- amorphous InGaZnO4 (cooled at 3 K/ps), O atom (bonded to 1 In and 3 Zn; 3.03 Å from the defect) at an O vacancy holding one H (charge -1; as H on metal; the missing O was bonded to 2 In and 1 Zn; nearest metals Zn at 1.4 Å, Ga at 1.5 Å, In at 2.4 Å, Zn at 2.9 Å and Zn at 3.5 Å): HSE06 on r²SCAN geometries (remark: such values missed their lab check; a learned potential made the glass; metals trap two of the electrons, and in HSE06 such forms are almost never as stable as charge +1) quadrupole coupling C_Q of ¹⁷O -2.71 MHz